rhombohedral Ir2La4Te (No. 166) by r2SCAN+rVV10 → theoretical density 8.09 g/cc, E_compound − E_competing phases 24 meV/atom, E_coh per atom 5.96 eV per atom, total density of states (TDOS) at EF 0.37 per eV per atom
NdScO3 (Pnma), (100) surface, against: InP by band alignment (HSE06, as a correction to r2SCAN) (remark: 4f levels left out) → HSE06 conduction band offset relative to InP 3.31 eV, HSE06 VBO for holes coming from InP 1.49 eV, minimum carrier injection barrier from InP at the lowest-energy surface in HSE06 1.49 eV